crystal, system, theory, remark, result
uncharged aqueous species [Fe(C₂H₆O₇P₂)(OH)(H₂O)₃], "octahedral, sextet, ligand bound by 2 phosphoryl O, protonated at alcohol O and phosphoryl O ×2; ligand, in any protonation state: 1-hydroxyethane-1,1-diphosphonate", B3LYP-D4/C-PCM with no outer waters, -, highest harmonic wavenumber 3822 cm-1
excess carbon atom in a-Ta₄N₅, "mean over cells, without zero-point energy", RPBE on rescaled r2SCAN geometries, not checked against measurements; for H in metallic glasses such barriers are mostly above the measured ones; a learned potential made the glass, "activation energy of permeation (per atom, from diamond) 3.29 eV"